Relaxed structures from a DFT study of these cases:
- a Ga dangling bond (backed by two As and one O) with Si in place of the Ga near the interface of Al2O3 on cation-terminated In0.5Ga0.5As(001)
- a Ga dangling bond (backed by two As and one O) near the interface of Al2O3 on cation-terminated In0.5Ga0.5As(001)

They can include metastable forms and reference structures, such as a clean host or a free molecule. Learned potentials proposed many of the starting structures, and made any amorphous part.

A periodic cell (Al58As48Ga27HIn28O98Si, charge +1, net moment 1 μB), relaxed in r2SCAN:
261
Lattice="11.849 0 0 0 11.7451 0 0.4268 0.5867 31.418" pbc="T T T"
In 0.42 0.064 0.069
Ga 9.134 3.144 0.104
O 7.874 10.597 0.126
Si 2.558 3.204 0.279
In 11.394 6.723 0.297
In 6.147 0.077 0.448
Ga 2.931 9.179 0.857
Ga 8.944 9.277 0.852
As 4.319 4.647 1.42
As 7.676 1.818 1.647
As 10.296 4.736 1.639
As 7.518 7.436 1.739
As 1.65 1.641 1.848
As 1.56 7.483 1.826
As 10.541 10.756 1.905
As 4.448 10.636 2
In 5.925 3.247 3.061
Ga 9.022 0.367 3.232
In 11.883 3.253 3.165
Ga 3.074 6.042 3.168
Ga 8.897 6.07 3.242
In 6.005 8.957 3.291
In 0.099 9.111 3.344
Ga 3.061 0.338 3.413
As 7.648 10.533 4.621
As 4.484 1.804 4.729
As 10.316 1.828 4.719
As 1.697 4.631 4.655
As 7.521 4.627 4.67
As 4.335 7.56 4.699
As 10.304 7.565 4.676
As 1.703 10.56 4.792
In 6.056 0.235 6.146
In 0.099 6.13 6.14
Ga 8.971 9.072 6.139
In 11.906 0.312 6.184
Ga 3.057 3.215 6.18
Ga 8.922 3.227 6.182
In 5.988 6.136 6.168
Ga 3.044 9.068 6.217
As 7.606 1.726 7.645
As 1.687 1.757 7.637
As 4.404 4.675 7.645
As 10.328 4.677 7.615
As 1.667 7.602 7.642
As 7.594 7.627 7.612
As 4.434 10.544 7.63
As 10.321 10.541 7.612
Ga 3.053 0.271 9.09
Ga 8.977 0.258 9.105
In 6.008 3.206 9.116
In 11.92 3.211 9.115
Ga 3.042 6.139 9.1
Ga 8.977 6.16 9.073
In 6.007 9.077 9.125
In 11.908 9.079 9.103
As 7.622 4.702 10.549
As 1.663 10.558 10.542
As 4.408 1.737 10.566
As 10.344 1.716 10.578
As 1.661 4.709 10.562
As 4.418 7.573 10.571
As 10.337 7.587 10.574
As 7.617 10.541 10.574
In 6.052 0.307 12.036
Ga 3.03 3.233 11.993
Ga 8.991 3.236 12.011
Ga 3.006 9.046 11.969
Ga 8.963 9.044 12.031
In 11.939 0.257 12.08
In 6.048 6.147 12.08
In 11.938 6.15 12.095
As 4.397 10.508 13.355
As 1.659 1.827 13.48
As 7.633 1.822 13.49
As 10.36 4.643 13.548
As 4.414 4.656 13.483
As 1.669 7.656 13.549
As 10.316 10.486 13.496
As 7.655 7.594 13.576
Ga 3.079 0.28 14.743
Ga 8.997 0.3 14.886
Ga 3.059 6.13 14.929
In 5.991 9.146 14.898
In 5.971 3.201 15.013
In 11.937 3.223 15.111
Ga 9.021 6.072 15.066
In 11.811 9.001 15.072
As 1.618 10.711 16.202
As 4.505 1.472 16.329
As 7.469 10.774 16.302
As 4.505 7.567 16.377
As 10.376 1.584 16.494
As 7.65 4.549 16.526
As 1.78 4.719 16.484
As 10.386 7.442 16.682
Ga 2.912 9.065 17.403
Ga 8.769 9.123 17.493
Ga 3.085 2.919 17.622
In 6.428 6.455 17.791
In 0.443 0.492 18.015
Ga 8.89 2.828 18
O 1.539 8.014 18.146
In 6.1 0.402 18.279
In 0.51 6.199 18.303
O 7.39 8.175 18.385
O 1.638 2.133 18.579
O 7.868 1.504 18.924
O 4.355 3.343 18.937
H 9.66 3.714 19.013
O 2.833 10.035 19.082
O 8.768 10.176 19.117
O 3.396 6.037 19.506
O 4.356 0.714 19.597
Al 1.377 8.997 19.584
O 5.75 10.263 19.67
O 0.76 4.636 19.761
Al 4.605 4.851 19.778
O 6.096 5.843 19.788
Al 7.243 9.31 19.754
O 11.525 9.346 19.829
O 11.689 11.772 19.948
Al 1.183 2.967 20.066
Al 10.218 10.651 20.119
Al 4.065 10.799 20.138
O 11.827 6.972 20.469
Al 4.406 2.26 20.568
Al 8.049 1.487 20.743
O 11.501 2.511 20.818
O 6.309 2.216 20.898
O 2.3 8.333 20.945
Al 3.136 6.828 20.992
O 9.612 0.503 21.113
O 2.631 2.941 21.086
Al 0.504 5.526 21.244
O 7.232 8.224 21.193
Al 11.041 8.353 21.331
O 4.788 4.04 21.369
Al 6.237 6.726 21.354
O 9.628 9.556 21.412
O 8.604 3.109 21.498
Al 11.462 0.85 21.618
O 3.227 10.631 21.797
Al 10.333 3.297 21.936
Al 6.747 3.704 21.901
O 7.383 11.942 21.923
O 2.167 5.674 21.994
O 4.59 6.942 21.987
O 4.341 1.217 22.169
O 11.004 4.919 22.227
O 1.282 0.933 22.384
Al 3.113 4.088 22.431
O 6.97 5.452 22.355
O 9.934 7.403 22.472
Al 8.532 8.566 22.49
O 0.374 9.063 22.517
Al 2.193 9.259 22.465
Al 6.022 1.109 22.601
Al 9.016 11.506 22.804
Al 2.91 12.121 22.807
O 10.898 11.461 23.035
O 11.046 2.342 23.255
O 6.558 2.717 23.359
Al 10.326 6.035 23.48
O 1.648 3.758 23.611
O 2.914 8.105 23.634
O 4.197 4.757 23.699
O 8.585 9.976 23.668
Al 1.075 2.074 23.782
Al 3.845 6.567 23.792
O 7.638 7.695 23.832
Al 11.841 10.234 23.81
O 8.87 1.179 23.96
Al 7.323 5.992 24.037
O 1.823 10.338 24.07
O 8.997 5.181 24.24
O 6.198 0.48 24.376
O 2.835 1.295 24.352
O 11.794 6.363 24.444
Al 7.362 1.795 24.602
Al 1.231 5.114 24.733
O 5.308 6.807 24.745
Al 10.355 1.69 24.891
Al 8.206 8.947 25.089
Al 2.43 8.986 25.094
O 12.131 1.472 25.236
Al 5.076 4.672 25.245
O 11.056 9.558 25.233
O 6.842 4.797 25.254
O 2.676 5.945 25.269
O 6.382 9.552 25.39
O 9.507 7.571 25.557
Al 8.577 4.146 25.707
Al 11.436 7.77 25.699
O 10.276 3.362 25.798
Al 6.108 11.235 25.841
Al 3.733 1.471 25.865
Al 5.422 8.167 25.887
O 4.664 3.036 25.981
O 7.862 2.527 26.081
O 1.276 8.312 26.218
O 3.757 8.77 26.217
O 9.797 0.509 26.278
O 1.081 4.313 26.324
O 4.61 11.82 26.544
O 8.62 9.709 26.688
Al 10.319 10.508 26.683
Al 0.778 1.06 26.837
O 4.57 5.357 26.926
Al 2.659 5.112 27.035
O 2.435 1.498 27.117
Al 11.461 3.687 27.095
O 11.169 6.559 27.055
Al 9.404 6.652 27.051
O 6.598 7.483 27.082
O 12.133 11.186 27.055
O 6.98 12.051 27.202
O 8.766 5.036 27.26
Al 8.495 1.266 27.352
Al 2.631 8.102 27.593
Al 4.898 3.661 27.747
O 11.626 2.1 27.902
O 1.954 6.46 28.003
Al 7.648 8.844 28.018
Al 5.634 6.335 28.124
O 3.143 3.812 28.248
O 10.844 9.46 28.202
Al 5.447 12.095 28.346
O 4.195 7.567 28.406
O 6.076 9.725 28.442
O 4.954 2.096 28.509
O 8.901 2.656 28.544
O 6.317 4.606 28.484
Al 12.138 6.234 28.455
O 8.884 7.465 28.46
Al 12.233 10.425 28.608
Al 3.13 1.924 28.74
Al 8.065 4.204 28.713
O 11.82 4.515 28.718
O 1.975 9.526 28.691
O 9.249 12.039 28.814
O 3.742 11.887 29.131
Al 10.54 1.446 29.203
Al 10.001 8.489 29.442
Al 5.215 8.572 29.428
O 8.445 9.498 29.514
O 6.208 7.117 29.741
O 11.452 7.201 29.693
O 11.761 11.793 29.7
Al 3.042 10.469 29.759
Al 8.083 11.155 29.779
O 6.537 12.034 29.829
O 1.825 2.117 29.966
Al 0.683 3.477 29.98
O 8.364 4.734 30.428
O 10.947 2.675 30.576
O 4.197 9.38 30.588
O 1.635 4.513 31.115
O 10.45 8.856 31.165
O 2.151 10.78 31.246
In 6.973 6.188 31.398

A periodic cell (Al58As48Ga27HIn28O98Si, charge +1, net moment 1 μB), relaxed in r2SCAN:
261
Lattice="11.849 0 0 0 11.7451 0 0.4268 0.5867 31.418" pbc="T T T"
Ga 9.119 2.995 0.063
O 7.958 10.635 0.139
In 11.353 6.709 0.315
In 6.196 0.066 0.468
Ga 2.897 9.219 0.941
Ga 9.029 9.328 0.891
Si 2.38 3.798 0.982
As 4.497 4.785 1.515
As 10.271 4.679 1.605
As 7.646 1.825 1.713
As 1.698 1.69 1.822
As 7.582 7.49 1.759
As 1.531 7.49 1.854
As 10.618 10.827 1.921
As 4.467 10.658 2.018
In 5.973 3.27 3.144
Ga 9.033 0.374 3.241
In 11.89 3.265 3.185
Ga 3.062 6.076 3.207
Ga 8.941 6.069 3.237
In 6.027 8.975 3.309
Ga 3.083 0.377 3.433
In 0.104 9.141 3.374
As 7.669 10.545 4.645
As 10.321 1.839 4.74
As 1.699 4.646 4.694
As 7.568 4.663 4.713
As 4.352 7.588 4.723
As 10.32 7.579 4.695
As 4.488 1.836 4.768
As 1.728 10.587 4.806
In 6.072 0.254 6.16
In 11.92 0.33 6.195
Ga 3.057 3.238 6.219
Ga 8.951 3.247 6.212
In 0.112 6.155 6.169
In 6.005 6.16 6.189
Ga 3.067 9.097 6.236
Ga 8.982 9.077 6.159
As 10.348 4.698 7.645
As 7.606 7.643 7.64
As 10.335 10.555 7.624
As 7.621 1.744 7.66
As 1.693 1.769 7.663
As 4.42 4.695 7.666
As 1.687 7.629 7.659
As 4.452 10.567 7.652
Ga 3.064 0.286 9.108
Ga 8.99 0.271 9.114
In 6.021 3.22 9.13
In 11.932 3.226 9.138
Ga 3.057 6.159 9.113
Ga 8.987 6.174 9.095
In 6.018 9.094 9.144
In 11.919 9.096 9.117
As 10.352 1.728 10.592
As 4.418 1.752 10.58
As 1.676 4.726 10.576
As 7.632 4.714 10.566
As 4.429 7.59 10.588
As 10.349 7.603 10.588
As 1.674 10.572 10.558
As 7.63 10.556 10.587
In 6.061 0.319 12.044
Ga 3.041 3.246 12.003
Ga 8.999 3.245 12.022
Ga 3.013 9.057 11.98
Ga 8.972 9.056 12.041
In 11.946 0.268 12.09
In 6.055 6.158 12.091
In 11.947 6.161 12.103
As 4.407 10.518 13.36
As 1.667 1.839 13.487
As 7.641 1.831 13.499
As 4.422 4.667 13.494
As 10.324 10.497 13.506
As 10.369 4.653 13.554
As 7.663 7.604 13.584
As 1.676 7.665 13.559
Ga 3.085 0.288 14.742
Ga 9.002 0.307 14.892
Ga 3.063 6.137 14.935
In 5.993 9.151 14.902
In 5.977 3.208 15.017
In 11.942 3.231 15.113
Ga 9.027 6.079 15.068
In 11.812 9.004 15.076
As 1.624 10.713 16.197
As 4.507 1.48 16.33
As 7.472 10.777 16.304
As 4.508 7.573 16.383
As 10.381 1.591 16.496
As 7.658 4.553 16.527
As 1.781 4.726 16.488
As 10.387 7.446 16.686
Ga 2.91 9.067 17.403
Ga 8.765 9.122 17.493
Ga 3.083 2.924 17.618
In 6.43 6.453 17.789
In 0.447 0.492 18.002
Ga 8.893 2.836 17.997
O 1.535 8.017 18.144
In 6.1 0.404 18.27
In 0.505 6.201 18.302
O 7.388 8.173 18.388
O 1.637 2.133 18.575
O 7.868 1.509 18.915
O 4.356 3.346 18.934
H 9.661 3.716 19.018
O 2.823 10.042 19.081
O 8.762 10.174 19.119
O 3.387 6.036 19.505
O 4.356 0.714 19.592
Al 1.369 9.001 19.58
O 5.741 10.259 19.669
O 0.75 4.63 19.759
Al 4.599 4.854 19.776
O 6.094 5.839 19.787
Al 7.235 9.309 19.754
O 11.512 9.336 19.824
O 11.699 11.757 19.935
Al 1.179 2.964 20.06
Al 10.215 10.645 20.11
Al 4.059 10.8 20.132
O 11.822 6.967 20.466
Al 4.4 2.263 20.555
Al 8.054 1.487 20.729
O 11.502 2.5 20.822
O 6.307 2.22 20.89
O 2.295 8.337 20.939
Al 3.124 6.828 20.989
O 9.618 0.5 21.095
O 2.632 2.941 21.073
Al 0.494 5.52 21.241
O 7.223 8.224 21.195
Al 11.032 8.345 21.327
O 4.782 4.044 21.369
Al 6.234 6.723 21.35
O 9.621 9.562 21.417
O 8.603 3.107 21.493
Al 11.472 0.83 21.595
O 3.221 10.635 21.794
Al 10.333 3.286 21.937
Al 6.749 3.708 21.892
O 7.386 11.941 21.902
O 2.159 5.673 21.995
O 4.583 6.926 21.981
O 4.336 1.227 22.159
O 10.992 4.915 22.224
O 1.283 0.937 22.374
Al 3.116 4.083 22.42
O 6.96 5.453 22.36
O 9.92 7.396 22.461
Al 8.523 8.563 22.49
O 0.366 9.047 22.512
Al 2.185 9.262 22.461
Al 6.022 1.113 22.569
Al 9.026 11.492 22.782
Al 2.91 12.128 22.795
O 10.908 11.451 23.013
O 11.05 2.362 23.273
O 6.549 2.72 23.346
Al 10.293 6.023 23.472
O 1.648 3.749 23.583
O 2.928 8.111 23.617
O 4.19 4.738 23.718
O 8.576 9.975 23.668
Al 1.061 2.071 23.772
Al 3.861 6.566 23.776
O 7.651 7.687 23.838
Al 11.822 10.212 23.808
O 8.891 1.177 23.92
Al 7.277 5.993 24.056
O 1.799 10.32 24.073
O 6.208 0.48 24.339
O 8.97 5.178 24.251
O 2.831 1.278 24.351
O 11.76 6.357 24.439
Al 7.387 1.785 24.554
Al 1.209 5.117 24.673
O 5.328 6.823 24.718
Al 10.353 1.703 24.896
Al 8.205 8.937 25.089
Al 2.404 8.959 25.082
O 12.136 1.47 25.234
O 2.64 5.994 25.206
O 11.017 9.533 25.219
Al 5.07 4.588 25.254
O 6.817 4.772 25.261
O 6.375 9.542 25.374
O 9.489 7.555 25.596
Al 8.574 4.136 25.721
Al 11.4 7.743 25.712
O 10.291 3.384 25.834
Al 6.118 11.231 25.787
Al 3.72 1.41 25.868
Al 5.406 8.168 25.873
O 7.875 2.502 26.034
O 4.59 3.002 26.035
O 9.791 0.494 26.238
O 1.242 8.307 26.212
O 3.731 8.747 26.215
O 1.115 4.311 26.266
O 4.615 11.763 26.51
O 8.593 9.702 26.691
Al 10.293 10.497 26.673
Al 0.74 1.019 26.832
Al 2.642 5.22 26.92
O 4.529 5.34 26.891
O 12.117 11.136 27.026
O 2.425 1.395 27.142
Al 11.529 3.676 27.11
O 11.138 6.475 27.069
Al 9.371 6.625 27.083
O 6.55 7.499 27.102
O 6.994 12.01 27.17
Al 8.499 1.253 27.335
O 8.681 5.032 27.279
Al 2.612 8.116 27.593
Al 4.792 3.604 27.8
O 11.599 2.07 27.87
O 1.925 6.493 27.968
Al 7.617 8.855 28.026
Al 5.59 6.324 28.129
O 10.82 9.425 28.189
O 3.033 3.977 28.281
Al 5.538 11.871 28.35
O 4.17 7.562 28.423
O 4.856 1.99 28.513
O 8.771 2.626 28.514
O 6.212 4.566 28.51
Al 12.126 6.213 28.472
O 8.848 7.465 28.476
O 6.012 9.769 28.464
Al 12.212 10.385 28.586
Al 7.979 4.165 28.715
O 12.099 4.457 28.739
O 1.923 9.46 28.723
Al 3.186 1.455 28.758
O 9.309 12.009 28.76
O 3.831 11.593 29.105
Al 10.591 1.409 29.227
Al 9.975 8.482 29.448
Al 1.749 3.772 29.505
Al 5.192 8.558 29.462
O 8.416 9.508 29.516
O 6.209 7.115 29.736
O 11.4 7.159 29.701
O 11.841 11.769 29.654
Al 8.171 11.185 29.803
O 6.604 12.03 29.834
O 2.007 2.071 29.9
Al 2.979 10.317 29.85
O 8.362 4.687 30.411
O 10.708 2.352 30.725
O 4.145 9.264 30.672
O 2.146 4.679 30.965
O 10.463 8.881 31.153
O 2.152 10.846 31.295
In 0.815 0.826 31.412
In 7.118 6.232 31.369

A periodic cell (Al58As48Ga27HIn28O98Si, charge +2), relaxed in r2SCAN:
261
Lattice="11.849 0 0 0 11.7451 0 0.4268 0.5867 31.418" pbc="T T T"
In 0.406 0.069 0.002
Ga 9.177 3.089 0.108
O 7.85 10.469 0.094
In 11.42 6.773 0.313
In 6.17 0.037 0.425
Si 2.316 3.466 0.848
Ga 2.894 9.176 0.879
Ga 8.948 9.261 0.956
As 4.158 4.795 1.352
As 7.627 1.835 1.62
As 10.299 4.738 1.614
As 7.512 7.406 1.698
As 1.559 1.576 1.917
As 1.504 7.529 1.899
As 10.536 10.799 1.89
As 4.409 10.669 1.976
In 5.802 3.317 2.96
Ga 8.953 0.365 3.21
Ga 2.916 5.98 3.224
Ga 8.876 6.037 3.219
In 5.921 8.945 3.249
In 11.783 3.256 3.26
In 11.885 9.152 3.389
Ga 3.065 0.335 3.48
As 7.461 4.606 4.617
As 7.597 10.498 4.584
As 4.474 1.847 4.722
As 10.239 1.781 4.744
As 1.593 4.616 4.749
As 4.283 7.509 4.664
As 10.249 7.559 4.668
As 1.68 10.561 4.817
In 6.022 0.226 6.123
Ga 8.918 9.056 6.135
In 11.878 0.304 6.216
Ga 3.024 3.203 6.212
Ga 8.849 3.221 6.175
In 5.961 6.122 6.151
In 11.86 6.149 6.194
Ga 3.019 9.037 6.212
As 7.561 1.708 7.638
As 4.377 4.675 7.644
As 10.255 4.66 7.622
As 1.634 7.599 7.649
As 7.549 7.615 7.607
As 4.403 10.532 7.609
As 10.276 10.523 7.605
As 1.654 1.751 7.657
Ga 8.945 0.248 9.104
Ga 3.025 0.252 9.092
In 5.973 3.196 9.117
In 11.878 3.213 9.121
Ga 3.014 6.133 9.104
Ga 8.926 6.151 9.083
In 5.972 9.075 9.122
In 11.874 9.078 9.11
As 1.636 10.549 10.545
As 4.38 1.72 10.561
As 10.314 1.704 10.574
As 1.633 4.702 10.558
As 7.586 4.688 10.554
As 4.391 7.568 10.568
As 10.307 7.573 10.568
As 7.59 10.53 10.569
In 6.032 0.3 12.036
Ga 3.006 3.221 11.987
Ga 8.967 3.226 12.011
Ga 2.983 9.037 11.971
Ga 8.941 9.035 12.027
In 11.917 0.252 12.081
In 6.02 6.142 12.082
In 11.915 6.145 12.095
As 4.381 10.499 13.351
As 1.642 1.818 13.477
As 7.617 1.81 13.488
As 4.392 4.644 13.476
As 10.343 4.632 13.542
As 1.651 7.646 13.547
As 10.298 10.475 13.491
As 7.638 7.585 13.57
Ga 3.067 12.019 14.739
Ga 8.987 0.292 14.884
Ga 3.047 6.121 14.924
In 5.979 9.141 14.893
In 5.957 3.195 15.005
In 11.926 3.218 15.106
Ga 9.008 6.063 15.058
In 11.799 8.996 15.068
As 1.613 10.699 16.196
As 4.501 1.462 16.323
As 7.463 10.761 16.299
As 4.5 7.557 16.369
As 10.374 1.574 16.488
As 7.64 4.54 16.517
As 1.773 4.709 16.478
As 10.378 7.432 16.674
Ga 2.915 9.059 17.397
Ga 8.767 9.114 17.491
Ga 3.089 2.914 17.613
In 6.429 6.453 17.781
In 0.449 0.488 18.004
Ga 8.892 2.828 17.983
O 1.549 8.005 18.146
In 6.106 0.396 18.268
In 0.505 6.197 18.284
O 7.389 8.168 18.39
O 1.653 2.118 18.579
O 7.876 1.5 18.913
O 4.358 3.343 18.933
H 9.663 3.714 18.998
O 2.84 10.035 19.078
O 8.774 10.168 19.118
O 3.424 6.05 19.504
O 4.37 0.712 19.597
Al 1.388 8.992 19.58
O 0.787 4.629 19.744
O 5.755 10.256 19.678
Al 4.619 4.853 19.769
O 6.118 5.834 19.785
Al 7.247 9.306 19.754
O 11.532 9.331 19.816
O 11.706 11.753 19.94
Al 1.203 2.961 20.058
Al 10.231 10.636 20.107
Al 4.071 10.796 20.134
O 11.842 6.964 20.462
Al 4.415 2.266 20.554
Al 8.071 1.489 20.725
O 11.52 2.498 20.808
O 6.326 2.222 20.892
O 2.319 8.339 20.945
Al 3.162 6.838 20.989
O 9.632 0.499 21.106
O 2.646 2.947 21.09
Al 0.543 5.521 21.223
O 7.247 8.222 21.202
Al 6.252 6.723 21.343
Al 11.057 8.341 21.32
O 4.807 4.048 21.364
O 9.647 9.546 21.41
O 8.624 3.114 21.483
Al 11.482 0.833 21.597
O 3.237 10.64 21.805
Al 10.356 3.292 21.915
Al 6.767 3.717 21.883
O 7.406 11.954 21.915
O 2.195 5.679 21.989
O 4.613 6.951 21.994
O 4.358 1.236 22.16
O 11.043 4.91 22.206
O 1.292 0.939 22.377
Al 3.137 4.096 22.431
O 6.999 5.463 22.353
O 9.958 7.399 22.491
Al 8.551 8.566 22.481
O 0.386 9.054 22.5
Al 2.203 9.262 22.467
Al 6.044 1.135 22.566
Al 9.032 11.517 22.797
Al 2.928 12.147 22.787
O 10.912 11.458 23.036
O 11.062 2.367 23.258
O 6.58 2.737 23.347
Al 10.37 6.003 23.451
O 1.668 3.773 23.62
O 2.918 8.096 23.636
O 4.228 4.766 23.7
O 8.581 9.98 23.659
Al 1.085 2.088 23.768
Al 3.868 6.57 23.787
Al 11.838 10.207 23.796
O 7.693 7.697 23.863
O 8.895 1.191 23.958
Al 7.377 5.987 24.03
O 1.804 10.313 24.086
O 9.036 5.188 24.238
O 6.222 0.493 24.34
O 2.845 1.307 24.339
O 11.776 6.351 24.496
Al 7.386 1.814 24.579
Al 1.25 5.117 24.755
O 5.327 6.82 24.759
Al 10.38 1.724 24.884
Al 8.285 8.931 25.083
Al 2.402 8.957 25.098
O 12.151 1.499 25.231
Al 5.104 4.683 25.25
O 11.026 9.513 25.207
O 6.873 4.812 25.255
O 2.704 5.943 25.279
O 6.417 9.553 25.542
Al 8.603 4.159 25.711
O 10.298 3.386 25.823
O 9.45 7.574 25.78
Al 11.405 7.738 25.767
Al 6.086 11.279 25.792
Al 3.731 1.495 25.856
Al 5.402 8.148 25.91
O 4.678 3.051 25.981
O 7.872 2.522 26.081
O 1.256 8.297 26.245
O 3.744 8.755 26.213
O 9.834 0.537 26.267
O 1.111 4.316 26.348
O 4.605 11.837 26.513
O 8.651 9.816 26.617
Al 10.357 10.544 26.63
Al 0.793 1.074 26.824
O 4.619 5.367 26.944
Al 2.702 5.1 27.042
O 12.152 11.184 27.002
O 2.447 1.506 27.117
Al 11.491 3.713 27.123
O 11.176 6.537 27.145
O 6.626 7.583 27.17
O 7.004 11.979 27.186
Al 8.505 1.228 27.328
O 8.755 5.014 27.283
Al 9.407 6.626 27.265
Al 2.642 8.092 27.596
Al 7.363 9.251 27.734
Al 4.936 3.642 27.759
O 11.65 2.111 27.902
O 2.005 6.442 28.001
O 10.841 9.459 28.138
Al 5.651 6.341 28.176
O 3.187 3.803 28.263
O 4.215 7.57 28.407
O 5.825 9.895 28.42
Al 5.432 12.004 28.353
O 4.984 2.055 28.493
O 8.934 2.583 28.533
O 6.354 4.593 28.502
Al 12.208 6.252 28.514
Al 0.415 10.404 28.546
Al 3.153 1.914 28.741
Al 8.088 4.119 28.697
O 2 9.53 28.666
O 11.872 4.528 28.78
O 9.281 11.978 28.8
O 9.121 7.106 28.932
O 3.73 11.885 29.149
Al 10.547 1.431 29.168
O 8.322 9.433 29.261
Al 10.049 8.545 29.412
Al 5.187 8.585 29.452
O 11.778 11.757 29.641
O 11.718 7.393 29.701
O 6.193 7.145 29.774
Al 3.032 10.467 29.772
Al 8.115 11.107 29.763
O 6.583 12.012 29.81
O 1.853 2.1 29.976
Al 0.73 3.455 30.014
O 8.536 4.691 30.343
O 10.989 2.619 30.581
O 4.169 9.372 30.62
In 7.953 6.731 30.727
O 1.62 4.508 31.211
O 10.322 8.819 31.151
O 2.12 10.769 31.25
